DFT results

detailed balance with unit sticking on r²SCAN+rVV10//rev-vdW-DF2 run on C2H2 adsorbed on the W (110) facet (remark: the same calculation in rev-vdW-DF2 missed its lab check on binding energies) finished: log10 of the desorption rate constant in s⁻¹ (200 °C) = -35.8, log10 of the desorption rate constant in s⁻¹ (300 °C) = -26.5, log10 of the desorption rate constant in s⁻¹ (400 °C) = -20.1
detailed balance with unit sticking on optB88-vdW//rev-vdW-DF2 run on MoO2I adsorbed on Si-terminated hexagonal MoSi2(10-11) (remark: the same calculation in rev-vdW-DF2 missed its lab check on binding energies) finished: log10 of the desorption rate constant in s⁻¹ (200 °C) = -32.4, log10 of the desorption rate constant in s⁻¹ (300 °C) = -23.4, log10 of the desorption rate constant in s⁻¹ (400 °C) = -17.1
detailed balance with unit sticking on r²SCAN+rVV10//rev-vdW-DF2 run on iPr-dad adsorbed on Co/Si-terminated CoSi(100), iPr-dad: 1,4-diisopropyl-1,4-diazabutadiene (remark: the same calculation in rev-vdW-DF2 missed its lab check on binding energies; the energy of spin polarization is rev-vdW-DF2's; the slab's lower magnetic state isn't used) finished: log10 of the desorption rate constant in s⁻¹ (200 °C) = -13.2, log10 of the desorption rate constant in s⁻¹ (300 °C) = -7.4, log10 of the desorption rate constant in s⁻¹ (400 °C) = -3.4
detailed balance with unit sticking on rev-vdW-DF2 run on Al(iPr-amd)I2 adsorbed on Al-terminated θ-CuAl2(001), iPr-amd: N,N'-diisopropylacetamidinate (remark: this method missed its lab check on binding energies; some starts fell apart, so it may be short-lived) finished: log10 of the desorption rate constant in s⁻¹ (200 °C) = 7.1, log10 of the desorption rate constant in s⁻¹ (300 °C) = 9.6, log10 of the desorption rate constant in s⁻¹ (400 °C) = 11.3
detailed balance with unit sticking on optB88-vdW//rev-vdW-DF2 run on CpH adsorbed on Si-terminated NiSi2(111) (remark: the same calculation in rev-vdW-DF2 missed its lab check on binding energies) finished: log10 of the desorption rate constant in s⁻¹ (200 °C) = 3.3, log10 of the desorption rate constant in s⁻¹ (300 °C) = 5.9, log10 of the desorption rate constant in s⁻¹ (400 °C) = 7.7
detailed balance with unit sticking on r²SCAN+rVV10//rev-vdW-DF2 run on RuO3 on Al-terminated RuAl(100) (remark: the same calculation in rev-vdW-DF2 missed its lab check on binding energies) finished: log10 of the desorption rate constant in s⁻¹ (200 °C) = -54.1, log10 of the desorption rate constant in s⁻¹ (300 °C) = -41.4, log10 of the desorption rate constant in s⁻¹ (400 °C) = -32.5
detailed balance with unit sticking on r²SCAN+rVV10//rev-vdW-DF2 run on cyclo[CH2CH2CH2CH2CH2] adsorbed on Mo/N-terminated β-Mo2N(001) (remark: the same calculation in rev-vdW-DF2 missed its lab check on binding energies) finished: log10 of the desorption rate constant in s⁻¹ (200 °C) = 8.2, log10 of the desorption rate constant in s⁻¹ (300 °C) = 9.6, log10 of the desorption rate constant in s⁻¹ (400 °C) = 10.5
detailed balance with unit sticking on rev-vdW-DF2 run on SiCl2 adsorbed on Si-terminated IrSi(011) (axes b < a < c) (remark: this method missed its lab check on binding energies; some starts fell apart, so it may be short-lived) finished: log10 of the desorption rate constant in s⁻¹ (200 °C) = -14.2, log10 of the desorption rate constant in s⁻¹ (300 °C) = -8.7, log10 of the desorption rate constant in s⁻¹ (400 °C) = -5.0
detailed balance with unit sticking on optB88-vdW//rev-vdW-DF2 run on atomic chlorine adsorbed on cobalt (0001) (remark: the same calculation in rev-vdW-DF2 missed its lab check on binding energies) finished: log10 of the desorption rate constant in s⁻¹ (200 °C) = -24.8, log10 of the desorption rate constant in s⁻¹ (300 °C) = -18.0, log10 of the desorption rate constant in s⁻¹ (400 °C) = -13.2
detailed balance with unit sticking on optB88-vdW//rev-vdW-DF2 run on HI adsorbed on Sc/Si-terminated ScSi(010) (axes c < a < b) (remark: the same calculation in rev-vdW-DF2 missed its lab check on binding energies) finished: log10 of the desorption rate constant in s⁻¹ (200 °C) = 7.4, log10 of the desorption rate constant in s⁻¹ (300 °C) = 8.6, log10 of the desorption rate constant in s⁻¹ (400 °C) = 9.5
detailed balance with unit sticking on optB88-vdW//rev-vdW-DF2 run on SiH3N(CH3)2 on the Ru/Si-terminated CsCl-type RuSi(110) surface (remark: the same calculation in rev-vdW-DF2 missed its lab check on binding energies) finished: log10 of the desorption rate constant in s⁻¹ (200 °C) = -1.3, log10 of the desorption rate constant in s⁻¹ (300 °C) = 2.2, log10 of the desorption rate constant in s⁻¹ (400 °C) = 4.6
detailed balance with unit sticking on RPBE//rev-vdW-DF2 run on Al(CH2CHCH2)(N(CH3)2)2 surface species on (110)-oriented, Al/Ir-terminated IrAl (remark: the same calculation in rev-vdW-DF2 missed its lab check on binding energies) finished: log10 of the desorption rate constant in s⁻¹ (200 °C) = 7.2, log10 of the desorption rate constant in s⁻¹ (300 °C) = 9.8, log10 of the desorption rate constant in s⁻¹ (400 °C) = 11.6
detailed balance with unit sticking on r²SCAN+rVV10//rev-vdW-DF2 run on SiH2Br2 adsorbed on Mo(110) (remark: the same calculation in rev-vdW-DF2 missed its lab check on binding energies; some starts fell apart, so it may be short-lived) finished: log10 of the desorption rate constant in s⁻¹ (200 °C) = -15.3, log10 of the desorption rate constant in s⁻¹ (300 °C) = -9.8, log10 of the desorption rate constant in s⁻¹ (400 °C) = -5.9
detailed balance with unit sticking on optB88-vdW//rev-vdW-DF2 run on C6H6 adsorbed on the Ru (10-11) facet (remark: the same calculation in rev-vdW-DF2 missed its lab check on binding energies) finished: log10 of the desorption rate constant in s⁻¹ (200 °C) = -8.5, log10 of the desorption rate constant in s⁻¹ (300 °C) = -4.0, log10 of the desorption rate constant in s⁻¹ (400 °C) = -0.9
detailed balance with unit sticking on rev-vdW-DF2 run on CH3CH2CH2CH3 on Si-terminated tetragonal WSi2(112) (remark: this method missed its lab check on binding energies) finished: log10 of the desorption rate constant in s⁻¹ (200 °C) = 11.6, log10 of the desorption rate constant in s⁻¹ (300 °C) = 12.2, log10 of the desorption rate constant in s⁻¹ (400 °C) = 12.6
detailed balance with unit sticking on optB88-vdW//rev-vdW-DF2 run on MoO2I2 adsorbed on Si-terminated Mo5Si3(110) (remark: the same calculation in rev-vdW-DF2 missed its lab check on binding energies) finished: log10 of the desorption rate constant in s⁻¹ (200 °C) = -16.5, log10 of the desorption rate constant in s⁻¹ (300 °C) = -10.4, log10 of the desorption rate constant in s⁻¹ (400 °C) = -6.1
detailed balance with unit sticking on rev-vdW-DF2 run on ScCl3 adsorbed on the Al/Sc termination of Al3Sc(111) (remark: this method missed its lab check on binding energies) finished: log10 of the desorption rate constant in s⁻¹ (200 °C) = -13.3, log10 of the desorption rate constant in s⁻¹ (300 °C) = -8.0, log10 of the desorption rate constant in s⁻¹ (400 °C) = -4.3
detailed balance with unit sticking on r²SCAN+rVV10//rev-vdW-DF2 run on adsorbed Al(N(CH3)2)F2 on the mixed Al–Rh-terminated (110) facet of RhAl (remark: the same calculation in rev-vdW-DF2 missed its lab check on binding energies) finished: log10 of the desorption rate constant in s⁻¹ (200 °C) = -9.7, log10 of the desorption rate constant in s⁻¹ (300 °C) = -4.9, log10 of the desorption rate constant in s⁻¹ (400 °C) = -1.5
detailed balance with unit sticking on optB88-vdW//rev-vdW-DF2 run on Si-terminated C49-TiSi2(021) slab (cell edges a < c < b) with adsorbed HBr (remark: the same calculation in rev-vdW-DF2 missed its lab check on binding energies; some starts fell apart, so it may be short-lived) finished: log10 of the desorption rate constant in s⁻¹ (200 °C) = 11.6, log10 of the desorption rate constant in s⁻¹ (300 °C) = 12.0, log10 of the desorption rate constant in s⁻¹ (400 °C) = 12.3
detailed balance with unit sticking on rev-vdW-DF2 run on SiHCl3 adsorbed on Ir(111) (remark: this method missed its lab check on binding energies; some starts fell apart, so it may be short-lived) finished: log10 of the desorption rate constant in s⁻¹ (200 °C) = 11.6, log10 of the desorption rate constant in s⁻¹ (300 °C) = 12.2, log10 of the desorption rate constant in s⁻¹ (400 °C) = 12.7
detailed balance with unit sticking on optB88-vdW//rev-vdW-DF2 run on Ni(iPr-dad)2 adsorbed on Ni(111), iPr-dad: 1,4-diisopropyl-1,4-diazabutadiene (remark: the same calculation in rev-vdW-DF2 missed its lab check on binding energies) finished: log10 of the desorption rate constant in s⁻¹ (200 °C) = -3.9, log10 of the desorption rate constant in s⁻¹ (300 °C) = 0.3, log10 of the desorption rate constant in s⁻¹ (400 °C) = 3.3
detailed balance with unit sticking on rev-vdW-DF2 run on cyclo-[C(CH2CH3)(SiI3)CHCHCHCH] on Si-terminated CoSi2(111) (remark: this method missed its lab check on binding energies) finished: log10 of the desorption rate constant in s⁻¹ (200 °C) = 10.6, log10 of the desorption rate constant in s⁻¹ (300 °C) = 11.9, log10 of the desorption rate constant in s⁻¹ (400 °C) = 12.8
detailed balance with unit sticking on RPBE//rev-vdW-DF2 run on RhCl(PF3)2 adsorbed on the Rh (211) facet (remark: the same calculation in rev-vdW-DF2 missed its lab check on binding energies; a bond is so stretched that an adsorbate may be little more than its pieces; some starts fell apart, so it may be short-lived) finished: log10 of the desorption rate constant in s⁻¹ (200 °C) = -5.3, log10 of the desorption rate constant in s⁻¹ (300 °C) = -1.4, log10 of the desorption rate constant in s⁻¹ (400 °C) = 1.4
detailed balance with unit sticking on RPBE//rev-vdW-DF2 run on SiI4 adsorbed on δ-Ni2Si(100) (b < a < c setting) with Ni termination (remark: the same calculation in rev-vdW-DF2 missed its lab check on binding energies; some starts fell apart, so it may be short-lived) finished: log10 of the desorption rate constant in s⁻¹ (200 °C) = 11.1, log10 of the desorption rate constant in s⁻¹ (300 °C) = 12.1, log10 of the desorption rate constant in s⁻¹ (400 °C) = 12.7